DFT results

Crystal  Symmetry  Theory  Band gap shift due to zero-point motion, with phonons from r2SCAN [meV]  Band-gap shift ΔEg at 300 K from the static-lattice value, using r2SCAN phonons [meV]  Temperature derivative of the energy gap at T ≈ 300 K, with r²SCAN phonons [meV/K]
AlAsO4  I-4  r²SCAN's harmonic phonons, and in part a learned potential's expansion of a structure that it relaxed and DFT didn't  -856  -1190  -1.732
Li2Se2Sr  P-3m1  r²SCAN's harmonic phonons, and in part a learned potential's expansion of a structure that it relaxed and DFT didn't  -158  -239  -0.464
AgAl3As2Se2  P-4m2  r²SCAN's harmonic phonons, and in part a learned potential's expansion of a structure that it relaxed and DFT didn't  -85  -133  -0.304
ZrSiO4  I41/amd  r²SCAN's harmonic phonons, and in part a learned potential's expansion of a structure that it relaxed and DFT didn't  -665  -746  -0.595